DFT results

Task: estimate the HSE result for CaScCuSe₃ [Cmcm, no. 63].
Answer: calculated largest energy gap near the Fermi level 1.548 eV and calculated energy separation between the highest filled and lowest empty states 1.548 eV

Q: What does r²SCAN give for Mo on the W site in Hf₂Ta₂WC₅ [R3̄m, no. 166] (substitution level 1/4)?
A: The unit-cell parameter a is 3.193 angstrom, the lattice parameter c is 38.92 angstrom, the doped-site bond distance d_avg, averaged over the 6 nearest neighbours is 2.231 angstrom and the atomic volume change ΔΩ/Ω0 is 0.034 %.

Task: estimate the r2SCAN+SOC result for Sn substituting for Al in AuAl [P-31m] (1 in 18).
Answer: density of states within about 0.4 eV of the Fermi energy 0.195 states/eV per atom

Q: What does PET-OMat-S (machine-learned potential) give for CuAgHfP₂ [Cm, no. 8]?
A: The E_mix (ref. Cu₂HfP₂ and Ag₂HfP₂, both P3̄m1) is 28.39 meV per atom.

Task: estimate the GGA-PBEsol result for Zn on the Si site (site 2 of 3) in La₂VPt₃Si₄ [P4̄m2, no. 115] (substitution level 1/16).
Answer: ΔE_sub 0.83 eV

Q: What does HSE give for a (110) thin film of Zr₂FeIn (approximately 9 Å thick, indexed in the unit cell of the ordered structure)?
A: The net magnetic moment μ is 0.12 μB/atom.

Q: What does mBJ give for CsKTeCl4I2 [I-4m2]?
A: The median energy of optical transitions is 5.156 eV.

Task: estimate the mBEEF result for Sb substituting for Se (site 4 of 4) in HfZr2TaSe8 [C2/m] (1 in 16).
Answer: density of states within about 0.4 eV of the Fermi energy 0.350 states/eV per atom

Task: estimate the r2SCAN+SOC result for a (001)-oriented surface of LuPb₂ [I4/mmm, no. 139] (11.0 Å thick layer).
Answer: surface energy per unit area 0.39 J/m2

Task: estimate the r²SCAN result for RuCu₅ [C2/m, no. 12].
Answer: shortest interatomic distance d_min 2.501 angstrom

Q: What does DFT-LDA give for the (001) surface of YScGa [Pnma] (8.2 Å film) (remark: doubtful: it includes the strain energy of another functional's geometry)?
A: The surface energy per unit area is 1.34 J/m2.

Task: estimate the PBEsol+DMFT result for the neutral Sr vacancy in BaSrFeO₄ [Cmcm, no. 63] (28 atoms per supercell).
Answer: maximum long-time d-shell magnetic moment in the paramagnetic phase 3.415 μB and largest equal-time local magnetic moment of any d shell 3.612 μB

Q: What does HSE give for a neutral Pt antisite on the Si site (6-fold site) in MgScPt₄Si₂ [Amm2, no. 38] (24 atoms per supercell)?
A: The density of states within about 0.4 eV of the Fermi energy is 0.293 states/eV per atom.

Task: estimate the GGA-PBEsol result for Pd₆Pt₂In [Immm, no. 71].
Answer: density of states within about 0.4 eV of the Fermi energy 1.059 states/eV per atom, Hill-averaged shear modulus GH 61.88 GPa, aggregate Young's modulus Y (VRH) 168.9 GPa, largest normal-mode wavenumber at the simulation cell's Brillouin-zone center 200.7 1/cm, E_mix (ref. Pt₈In and Pd₈In, both I4/mmm) -18.45 meV per atom and VRH Poisson's ratio 0.365

Q: What does HISS give for a (100)-oriented surface of Rb₂CuAuCl₂Br₄ [I4/mmm, no. 139] (7.4 Å thick layer) (remark: doubtful: it includes the strain energy of another functional's geometry)?
A: The surface energy per unit area is 0.10 J/m2.

Task: estimate the HSE result for the (11-20) surface of InAl4AsSb4 [R3m] (8.7 Å film).
Answer: E_vac − E_VBM 5.30 eV

Q: What does SOGGA give for the (001) surface of LaPd2Au [Pmma] (20.5 Å film) (remark: doubtful: it includes the strain energy of another functional's geometry)?
A: The surface energy per unit area is 1.13 J/m2.

Task: estimate the HSE result for the neutral Zn vacancy (site 1 of 2) in Zr₄Zn₃Al [P4/mmm, no. 123] (32-atom cell, chemical potentials of the pure elements) (remark: doubtful: it includes the strain energy of another functional's geometry).
Answer: formation energy 2.06 eV

Q: What does r²SCAN give for a (100)-oriented surface of BaAg₅Zn₂ [Immm, no. 71] (10.4 Å thick layer)?
A: The calculated band gap is 0.00 eV.

Task: estimate the HISS result for the (100) surface of Cs4RuO4 [I4/m] (12.8 Å film) (remark: not the ground state).
Answer: net magnetic moment μ 0.22 μB/atom

Task: estimate the GGA-PBEsol result for a neutral Sn interstitial in Ti6Sn2O [P-3m1] (27-atom cell, from the pure elements).
Answer: formation energy 4.37 eV

Q: What does GGA-PBEsol give for Cl on the Cu site in rhombohedral perovskite LaCuO₃ (substitution level 1/8)?
A: The density of states within about 0.4 eV of the Fermi energy is 0.210 states/eV per atom.

Q: What does r²SCAN give for the (11-20) surface of TaNiGa [P-6m2] (8.2 Å film)?
A: The WF is 4.72 eV.

Task: estimate the r²SCAN result for Pt [I4/mmm, no. 139].
Answer: unit-cell parameter a 3.377 angstrom, lattice parameter c 2.713 angstrom, crystallographic density Dx 20.94 g/cm3, avg. NN distance rNN 2.713 angstrom and shortest interatomic distance d_min 2.713 angstrom
In experiments on Pt (cubic, Fm-3m), the density is 21.4 g/cm³.

Task: estimate the r²SCAN result for a (101̄0)-oriented surface of Ba₂MgSn₆ [P3̄m1, no. 164] (18.0 Å thick layer).
Answer: WF 2.85 eV

Task: estimate the r²SCAN result for Ni on the Pd site in Y₃Ir₂Pd [C2/m, no. 12] (substitution level 1/4).
Answer: density of states within about 0.4 eV of the Fermi energy 0.435 states/eV per atom

Q: What does SevenNet-l3i5 (machine-learned potential) give for Sr on the La site in La₂Zn₄Ga₃Sn [C222, no. 21] (substitution level 1/6)?
A: The ΔE_sub is 0.66 eV.

Task: estimate the HSE result for Sc₂V₂GeSi [P4mm, no. 99].
Answer: density of states within about 0.4 eV of the Fermi energy 0.432 states/eV per atom, spin polarization near the Fermi level 32.58 % and maximum spin magnetic moment on a single atom 0.252 μB

Q: What does PBEsol+DMFT give for Se substituting for P in LaFe2PN [Cmcm] (1 in 6)?
A: The maximum long-time d-shell magnetic moment in the paramagnetic phase is 0.756 μB and the largest equal-time local magnetic moment of any d shell is 1.966 μB.

Q: What does GGA-PBEsol give for Sn on the Al site in CoPtNi₂Al₄ [I4/mmm, no. 139] (substitution level 1/16)?
A: The unit-cell parameter a is 5.917 angstrom, the lattice parameter c is 5.772 angstrom, the doped-site bond distance d_avg, averaged over the 8 nearest neighbours is 2.605 angstrom and the atomic volume change ΔΩ/Ω0 is 1.886 %.

Task: estimate the HSE03 result for a (010)-oriented surface of PtNi₂Cu₃ [Cm, no. 8] (6.5 Å thick layer).
Answer: net magnetic moment μ 0.34 μB/atom

Task: estimate the r²SCAN result for Zn substituting for Cu in Y2AuCuSi2 [P-6m2] (1 in 4).
Answer: density of states within about 0.4 eV of the Fermi energy 0.449 states/eV per atom